formula & space group & method & refractive index at 589 nm (at 36° from c) & refractive index at 589 nm (at 36° from a) & refractive index at 589 nm (along b) \\
\hline
lanthanum pentaphosphate & P2$_{1}$/c, No. 14 & r2SCAN shifted to the HSE06 gap & 1.60 & 1.60 & 1.62 \\